Computed values

[r²SCAN+rVV10] amorphous HfO2 surface bearing 6.7 OH groups per nm², H2O adsorbed on a full inhibitor layer of acetic acid (bound by AcOH + OH* → C2H3O2* + H2O; 6.7 per nm²), cell footprint 1.19 nm² (remark: one patch of a glass that a learned potential made): molar entropy of adsorption (harmonic) at 250 °C and 1 bar = -142 J/(mol K)